DFT results

crystal	space group	case	theory	remark	result	measured
SiSn	R-3m	(10-11) surface, 10.7 Å film, hydrogen-capped	PBE	doubtful	electronic density of states near the Fermi level (within about 0.2 eV) 0.046 states/eV per atom	-
CuAu-ordered In0.5Ga0.5Sb	-	In_{Ga}× center, relative to the pure elements, supercell of 32 atoms	PET-OMAD-S (machine-learned potential)	-	E_form 0.1 eV	-
orthorhombic AlGaIn2Sb3As	No. 25	-	PET-OMat-S (machine-learned potential)	-	mean atomic volume 32 Å³/atom	-
SnGeSeTe	Pm	-	PBE	doubtful: it includes the strain energy of another functional's geometry	E_form -0.2 eV/atom	-
body-centered cubic Ta	-	-	optB88-vdW	-	calculated E_gap 0.0 eV	band gap 0 eV (a metal, no gap)
Ir3Rh	C2/m	-	PBEsol	-	cell parameter a 8.952 Å; lattice parameter b 2.700 Å; c 4.673 Å; volumetric mass density 20.29 g/cc; average distance from each atom to its closest neighbor 2.688 Å; conventional-cell β 99.98 degrees	-
cubic SrH2(110)	No. 225	thickness t = 8.3 Å	LDA	-	electron affinity χ 2.3 eV	-
tetragonal Zr2SiGeO8	No. 82	Va_{O}× center (next to 1 Si), relative to the pure elements, supercell of 24 atoms	PBEsol	-	E_form 5.8 eV	-
hexagonal BiMn(10-10)	No. 194	thickness t = 7.3 Å	PBEsol	-	γ_surf 0.8 J m-2	-
rhombohedral V2ZrHfH8	No. 166	-	PBE	doubtful: the cell and its end members may not have kept one structure	alloy formation enthalpy from the R-3m parent compounds ZrVH4 and HfVH4 0.060 meV/atom	-
TiNbN2	P-6m2	-	MACE-MPA-0 (machine-learned potential)	-	mean atomic volume 10 Å³/atom	-
4H-SnS2	-	P_{S} center (site 2 of 2), 1/16 substitution	PBE+D3(BJ)	-	highest spin moment of any atom 0.213 μ_B	-
hexagonal BiIn2(11-20)	No. 194	thickness t = 5.5 Å	PBE	-	γ_surf 0.3 J m-2	-
hexagonal Nb3HfN4	No. 187	Va_{Hf}× center, relative to the pure elements, supercell of 32 atoms	MACE-MPA-0 (machine-learned potential)	-	E_form 2.1 eV	-
monoclinic Sn4Au4NiCuAg2	No. 12	-	PBE	-	electronic density of states near the Fermi level (within about 0.4 eV) 0.412 states/eV per atom; alloy formation enthalpy from the Cmcm parent compounds AgCuAu2Sn2 and AgNiAu2Sn2 0.824 meV/atom	-
hexagonal Sn3La5Cl	No. 193	-	PBEsol	-	electronic density of states near the Fermi level (within about 0.4 eV) 0.841 states/eV per atom	-